Calculated properties

According to binary-encounter-Bethe (BEB) theory on Hartree-Fock orbitals with an ωB97M-V threshold, gaseous W(NtBu)(NMe2)2 (name: (tert-butylimido)bis(dimethylamido)tungsten) (remark: not checked against measurements; Hartree-Fock's electronic state may differ from DFT's) has a Maxwellian EII rate coefficient at kT_e = 2 eV of 2.7e-15 m³/s, a Maxwellian EII rate coefficient at kT_e = 3 eV of 1.2e-14 m³/s, a Maxwellian EII rate coefficient at kT_e = 5 eV of 5.7e-14 m³/s and a Maxwellian EII rate coefficient at kT_e = 10 eV of 2.5e-13 m³/s.